First-principles data

Calculations on CoAuSn4 (P4/mmm) with r2SCAN+rVV10 yield a computed E_gap of 0.00 eV.
With HSE06, we obtain for iron at the cobalt position in CoIrF6 (R-3) (1 in every 4 substituted) a mean density of states in a window of roughly ±0.4 eV centred on E_F of 0.132 states/eV per atom, a spin polarisation near the Fermi level of -100 %, a net magnetic moment of the simulation cell (spin only) of 17 μ_B and a highest spin moment of any atom of 4.253 μ_B.
With vdW-DF-C09, we obtain for Cu substituting for Ni (site 2 of 2) in TiCoNi6 (P4/mmm) (1 in 24) a mean density of states in a window of roughly ±0.4 eV centred on E_F of 1.121 states/eV per atom, a spin polarisation near the Fermi level of -54.05 %, a net magnetic moment of the simulation cell (spin only) of 13.08 μ_B and a highest spin moment of any atom of 1.711 μ_B.
Calculations on FrRbMnF6(110) surface (F-43m) (d_slab = 12.5 Å) with HISS yield a highest spin moment of any atom of 2.682 μ_B.
Calculations on hafnium at the tantalum position (next to 8 Nb) in Ta4Nb5 (P-3m1) (1 in every 16 substituted) with PET-OMat-S (machine-learned potential) yield a substitution energy of 0.27 eV.
Calculations on the neutral boron vacancy in YB (R-3m) (28-atom cell, B-rich growth conditions) with MACE-MPA-0 (machine-learned potential) yield an E_form of 1.50 eV.
Calculations on a 2D form of SnSSe (P2/m) (2L) with LDA yield an ionisation energy of 6.19 eV.
Calculations on arsenic at the phosphorus position in CaRh2P2 (I4/mmm) (25% As-doped) with WC yield a mean density of states in a window of roughly ±0.4 eV centred on E_F of 0.571 states/eV per atom.
With PBEsol, we obtain for the neutral lead vacancy in UPb2TeO8 (P21/c) (24-atom host supercell, chemical potentials taken from the elemental phases) an E_form of 4.92 eV.
Calculations on hR24-tungsten triboride with SG4 yield a mean density of states in a window of roughly ±0.4 eV centred on E_F of 0.104 states/eV per atom.
With r²SCAN, we obtain for V3W(110) surface (Fm-3m) (d_slab = 4.3 Å) a work function of 4.73 eV.
Calculations on Pd6SiSb2 (P-62m) with MACE-MPA-0 (machine-learned potential) yield a Voigt–Reuss–Hill shear modulus of 32.08 GPa, a Hill-averaged Young's modulus of 89.08 GPa, a second-order elastic constant C11 of 196.1 GPa, a second-order elastic constant C12 of 121.5 GPa, a second-order elastic constant C13 of 115.7 GPa and a second-order elastic constant C33 of 135.6 GPa.
Calculations on Cu substituting for Au in CaAuGa6 (P4/mmm) (1 in 4) with PBEsol yield a mean density of states in a window of roughly ±0.4 eV centred on E_F of 0.280 states/eV per atom.
Calculations on Ga substituting for Fe in FeIrO4 (I41md) (1 in 4) with PBEsol (remark: doubtful) yield a substitution energy of -0.89 eV.
Calculations on vanadium at the scandium position in discandium carbide (P-3m1) (1 in every 18 substituted) with v2-sregTM yield a mean density of states in a window of roughly ±0.4 eV centred on E_F of 0.867 states/eV per atom.
Calculations on Sr2MgSb2(100) surface (Cmc21) (d_slab = 9.5 Å) with SevenNet-0 (machine-learned potential) yield a specific surface energy of 0.56 J/m2.